Q: What does GGA-PBEsol give for a (010) slab of Hg2SSe (Cm, monoclinic) (10.6 Å slab)?
A: The electron affinity is 4.77 eV.

In experiments on ZrCl4 (P2/c), the formation enthalpy is -980.5 kJ/mol (single crystal, 298 K).
Q: What does LDA give for ZrCl4 (P2/c)?
A: The ΔH_f is -2.18 eV atom⁻¹.

Q: What does optB88-vdW give for the (100) surface of TiPd2Ag (Pmmn) (9.2 Å film)?
A: The workfunction is 4.69 eV.

Q: What does GGA-PBE give for a (100) slab of NaMnP (P4/nmm, tetragonal) (3.8 Å slab)?
A: The net spin moment is 0.95 μ_B/atom.

Q: What does LDA give for Mn5Pt3Ni4 (Pm) (remark: not the ground state; doubtful: it includes the strain energy of another functional's geometry)?
A: The ΔH_f is -0.01 eV atom⁻¹.

Q: What does GGA-PBE give for ZrPtSiGe (Pmn21, orthorhombic)?
A: The DOS within ~0.4 eV of E_F is 0.399 states/eV per atom and the ZrPtSi2–ZrPtGe2 mixing energy (Pmn21 endmembers as reference) is 18.90 meV atom⁻¹.

Task: estimate the revPBE result for bismuth at the silicon position in B20 nickel monosilicide (25% Bi substitution).
Answer: DOS within ~0.4 eV of E_F 0.499 states/eV per atom

Q: What does GGA-PBE give for lithium at the platinum position in L12 ScPt3 (Pm-3m, cubic) (4.17% Li substitution) (remark: doubtful)?
A: The DOS within ~0.4 eV of E_F is 0.558 states/eV per atom.